the surface reaction Al(CH3)3(ads) → Al(CH3)2(ads) + CH3(ads) on Mo(110) at an initial CH3 coverage of 7.1 nm⁻² (in-plane cell area 1.12 nm²) was studied in harmonic transition-state theory on optB88-vdW//rev-vdW-DF2 (remark: the same calculation in rev-vdW-DF2 missed its lab check on clean surfaces' barriers; the layer rearranges into a higher form than its reference, and a lower one may exist; getting through the layer probably has a higher barrier; may be too fast, as any rise to the separated fragments isn't counted), where its log10 of the forward rate constant in s⁻¹ (200 °C) equals 0.0, its log10 of the forward rate constant in s⁻¹ (300 °C) equals 1.7, its log10 of the forward rate constant in s⁻¹ (400 °C) equals 3.0 and its log10 of the reaction probability per collision from the gas (300 °C, if the layer doesn't block it) equals -9.8.

Within harmonic transition-state theory on RPBE//rev-vdW-DF2, decomposition of adsorbed Ru(C2H4)F4 to adsorbed RuF4 and adsorbed C2H4 on the Ru(0001) surface is found to have a log10 of the forward rate constant in s⁻¹ (200 °C) of 3.8, a log10 of the forward rate constant in s⁻¹ (300 °C) of 5.3, a log10 of the forward rate constant in s⁻¹ (400 °C) of 6.4 and a log10 of the backward rate constant in s⁻¹ (300 °C, per site at unit coverages) of 5.7.

the reaction Ir(acac)2* → Ir(acac)* + acac* on Ir(211) (acac: acetylacetonate) was studied in harmonic transition-state theory on RPBE//rev-vdW-DF2 (remark: the saddle is mainly another motion than the bond's breaking), where its log10 of the forward rate constant in s⁻¹ (200 °C) equals 7.0, its log10 of the forward rate constant in s⁻¹ (300 °C) equals 8.1, its log10 of the forward rate constant in s⁻¹ (400 °C) equals 8.8 and its log10 of the backward rate constant in s⁻¹ (300 °C, per site at unit coverages) equals 0.9.

Within harmonic transition-state theory on r²SCAN+rVV10//rev-vdW-DF2, the reaction Al(Me-amd)(CH3)* → Al(CH3)* + Me-amd* on Rh(111) (Me-amd: N,N'-dimethylacetamidinate) (remark: the same calculation in rev-vdW-DF2 missed its lab check on barriers; the slab's lower magnetic state isn't used) is found to have a log10 of the forward rate constant in s⁻¹ (200 °C) of 8.2, a log10 of the forward rate constant in s⁻¹ (300 °C) of 9.2, a log10 of the forward rate constant in s⁻¹ (400 °C) of 9.9 and a log10 of the backward rate constant in s⁻¹ (300 °C, per site at unit coverages) of 10.5.